Crystal; Symmetry; System; Functional; Remark; Result
Co₂AgCu₂Al₅; Cm; (010) surface plane, 4.0 Å film; DFT (PBEsol); -; mean density of states in a window of roughly ±0.2 eV centred on EF 0.641 states/eV per atom
NbCoSi; R-3m; -; DFT (PBEsol); -; volume 15 Å3/atom
Cd5Zn3Se8; P3m1; neutral Cd-on-Zn antisite (site 3 of 3), 48-atom cell, from the pure elements; DFT (r2SCAN); -; defect formation energy 0.0 eV
WCr; P4/nmm; -; MS-PBEl; doubtful: it includes the strain energy of another functional's geometry; formation energy per atom 0.1 eV/atom